Computed values

| formula | symmetry | system | theory | remark | result |
|---|---|---|---|---|---|
| monoclinic ZrO2 | P21/c | Y on Zr's site next to interstitial F | HSE06 | Y_Zr–F_i(0) can rearrange into a lower defect; the host may rearrange around Y_Zr–F_i(0); Y_Zr–F_i can rearrange into a lower defect; the host may rearrange around F_i(0); F_i can rearrange into a lower defect | Eb (neutral pair from neutral constituents, positive = bound) 2.11 eV |
| YMgAu2 (100) | Fm-3m | YMg termination above 2 Au and, on the other side, 2 Au termination above YMg | r2SCAN | - | mean surface excess energy per unit area 1.28 J m⁻²; average of the principal surface stresses (mean of both faces, tension positive) 0.7 N/m |
| TmRuB2 (100) | Pnma | Tm termination above 2 B | r2SCAN | - | mean tensile surface stress (τ11 + τ22)/2 3.2 N/m |
| LaRh2Sn4 (100) | Pnma | a half layer of La termination above Sn | r2SCAN | - | work function 2.69 eV |
| Bi2Se2S | R3m | small electron polaron | r2SCAN+rVV10 | no self-trapped carrier was found | polaron stabilization energy 0.00 eV |
| AsP3 | Pm | - | HSE06 | - | calculated single-layer band gap 1.51 eV |
| CuIr2O6 | P42/mnm | (100) surface, ending in 2 O (out of 3 O) over O (out of 3 O) and CuIr2 | r2SCAN | - | magnetic moment within the atomic spheres of the uppermost Cu atoms 0.14 μ_B |
| CrMoF6 (11-20) | R-3 | F termination above F and F | r2SCAN+U | - | magnetic moment within the atomic spheres of the uppermost Cr atoms 3.04 μ_B; magnetic moment within the atomic spheres of the uppermost Mo atoms 0.99 μ_B |